First-principles data

r²SCAN+rVV10 gives a tetragonal CrMo4(110) slab in I4/m (9.7 Å slab) an E_vac − E_F of 4.11 eV. SG4 predicts that a (0001) thin film of RhIr3 (thickness ≈ 11 Å, Zn substituted for the outermost Ir) has an E_vac − E_F of 4.65 eV. r²SCAN+SOC predicts that a tetragonal SnNbTiHf(110) slab in P4mm (9.9 Å slab) has an E_vac − E_F of 4.40 eV. r2SCAN gives a neutral Cl vacancy defect in a sheet of AlCoCl6 (32 atoms per supercell) (remark: doubtful: the run may have ended in a false, metastable or unconverged electronic or spin state) an E_vac − E_F of 7.05 eV.